gas-phase conversion of NbI₅ to Nb(NH₂NH)I₄ via protonolysis by N₂H₄ with release of HI by transition-state theory with Eckart tunneling on PBE0-D3(BJ)//ωB97X-D3(BJ) (remark: the same calculation in ωB97M-V missed its lab check on rates; overstated, as the saddle lies below the reactants) => log10 k at 100 °C (high-pressure limit, k in cm³ molecule⁻¹ s⁻¹) -9.5, log10 k at 200 °C (high-pressure limit, k in cm³ molecule⁻¹ s⁻¹) -10.3, log10 k at 300 °C (high-pressure limit, k in cm³ molecule⁻¹ s⁻¹) -11.2, log10 k at 400 °C (high-pressure limit, k in cm³ molecule⁻¹ s⁻¹) -11.9
α-cristobalite SiO2(101) with 4.9 F per nm², etch step (*O)3SiF + FNO(g) → (*O)2SiF2 + *ONO (FNO breaking the Si-O back bond), 1.63 nm² cell by RPBE//r²SCAN+rVV10 (remark: not checked against measurements) => E_ads of the reactant (negative if bound) 0.08 eV, product energy minus the sum of the isolated reactant energies 1.09 eV, energy change on forming the product from the separated reactants at the most favourable site identified 1.02 eV
low-density amorphous InGaZnO₄ (5.53 g/cm³), O atom (bonded to 1 In, 1 Ga and 1 Zn; 2.55 Å from the defect) at an O vacancy holding two H (charge 0; as two H on metals; the missing O was bonded to 2 In and 2 Zn; nearest metals In at 2.0 Å, Zn at 2.2 Å, In at 2.3 Å, Zn at 2.5 Å and Zn at 3.5 Å) by DFT (r2SCAN) (remark: such values missed their lab check; a learned potential made the glass) => C_Q(¹⁷O) 5.13 MHz, EFG asymmetry parameter η 0.82
gaseous SnF4(NHMe2), name: (dimethylamine)tetrafluorotin by ωB97X-D3(BJ) => Sn Hirshfeld charge 0.80 e, Hirshfeld charge on each F atom -0.29 e, Hirshfeld charge on the dimethylamine ligand 0.36 e